DFT results

HSE06 on r2SCAN geometries run on InGaZnO4 (amorphous), O atom (bonded to 1 In and 2 Ga; 3.09 Å from the defect) at an O vacancy holding one H (charge +1; as H on metal; the missing O was bonded to 3 In and 1 Ga; nearest metals In at 2.1 Å, In at 2.2 Å, Ga at 2.3 Å, In at 2.3 Å and Ga at 3.3 Å) (remark: such values missed their lab check; a learned potential made the glass) finished: quadrupole coupling C_Q of ¹⁷O = 3.19 MHz